{"compound": "monoclinic Sn₂I₃Cl", "space_group": "C2/m, No. 12", "method": "r2SCAN+rVV10", "ΔE_f [eV atom⁻¹]": -0.7}
{"compound": "tetragonal Y₄PtSe₃", "space_group": "I4/mmm, No. 139", "method": "DFT-r2SCAN", "PDOS(E_F) of yttrium 4d orbitals per eV per atom of Y": 0.98, "PDOS(E_F) of platinum 5d orbitals per eV per atom of Pt": 0.21, "PDOS(E_F) of selenium 4p orbitals per eV per atom of Se": 0.085}
{"compound": "BaFeRuAs2", "space_group": "I-4m2", "method": "DFT-r2SCAN", "intraband plasma frequency [eV]": 1.76, "√⟨v_F²⟩ [×10⁵ m/s]": 3.57, "resistivity–mean free path product (ρλ) [×10⁻¹⁶ Ω m²]": 59.8, "minimum unscreened plasma frequency [eV]": 1.60, "largest principal plasma frequency [eV]": 1.84, "ρλ product along the best axis [×10⁻¹⁶ Ω m²]": 50.7}
{"compound": "cubic Li₆MnBr₈", "space_group": "Fm3̄m, No. 225", "method": "r2SCAN+U", "mean-field ordering temperature [K]": 2.2, "paramagnetic Curie–Weiss temperature [K]": -6.7, "magnon band width [meV]": 0.46, "highest magnon speed [km s⁻¹]": 0.38}
{"compound": "orthorhombic LaScCu₃", "space_group": "Cmcm, No. 63", "method": "DFT-r2SCAN", "R at λ = 450 nm [%]": 39, "R at λ = 550 nm [%]": 60, "R at λ = 633 nm [%]": 71, "R at λ = 650 nm [%]": 72}
{"compound": "hexagonal K₆Na₃GaSb₄", "space_group": "P6₃/mmc, No. 194", "method": "r2SCAN+rVV10", "shear modulus of elasticity [GPa]": 12.4, "Young's modulus of elasticity [GPa]": 30.8, "Poisson's ratio": 0.24, "density ρ [g cm⁻³]": 3.10, "incompressibility K [GPa]": 19.9, "A_U": 0.07}
{"compound": "monoclinic Ra₄AsBr₄", "space_group": "C2/m, No. 12", "method": "r2SCAN+rVV10", "wavelength of the dip in R(λ) [nm]": 740, "reflectance at the dip [%]": 6}
{"compound": "Zr4Al2S", "space_group": "C2/m", "method": "DFT-r2SCAN", "remark": "metallic, and in good metals electrons carry most of the heat", "K/G": 2.11, "longitudinal acoustic velocity [km s⁻¹]": 6.04, "v_t [km s⁻¹]": 3.25, "average sound velocity [km s⁻¹]": 3.63, "Debye temperature θ_D [K]": 398, "lower limit of lattice thermal conductivity [W/(m K)]": 0.95}
{"compound": "tetragonal Sc₂AgAl₉", "space_group": "P4/mmm, No. 123", "method": "DFT-r2SCAN", "d_NN(Ag–Al) [angstrom]": 2.84, "shortest Al–Al bond length [angstrom]": 2.84, "d_NN(Sc–Al) [angstrom]": 2.88}
{"compound": "tetragonal CsRbS", "space_group": "P4/nmm, No. 129", "method": "r2SCAN+rVV10", "B_0 [GPa]": 18}
{"compound": "hexagonal indium zinc sulfide", "space_group": "P6₃mc, No. 186", "method": "r2SCAN+rVV10", "distance to the convex hull [meV per atom]": 79, "E_coh [eV atom⁻¹]": 3.51, "density ρ [g cm⁻³]": 4.42, "observed": "ZnIn2S4 ((III)a layered polytype, R3m): density 4.42 g/cm³"}
{"compound": "cubic Zr₆PdIn", "space_group": "Pm3̄, No. 200", "method": "DFT-r2SCAN", "second-order elastic constant C11 [GPa]": 192, "second-order elastic constant C12 [GPa]": 66.3, "second-order elastic constant C44 [GPa]": 31.6}